Within DFT-r2SCAN, heavily C-doped InAlP2 (P-4m2) with 6.25% substitution on the Al sublattice (6.8×10²⁰ cm⁻³) (ordered alloy, periodic array of neutral dopants, at the undoped r2SCAN lattice, site symmetry m, no spin-orbit coupling) (remark: not checked against measurements; another form is close in energy, and other methods may prefer it) is found to have a share of the conduction band edge on C of 2.2 % and a spin splitting of the conduction band edge (minority minus majority) of 0.024 eV.